Computed values

At the r²SCAN level, Y3Au4Al4 (Immm) shows a small-sphere absorption in water over the 400–700 nm range of 17 μm²/μm³ and a small-sphere absorption in water over the 700–1350 nm range of 7.1 μm²/μm³.
According to r²SCAN, EuCoOSe (P63mc) has a small-sphere absorption in water over the 400–700 nm range of 6.9 μm²/μm³ and a small-sphere absorption in water over the 700–1350 nm range of 11 μm²/μm³.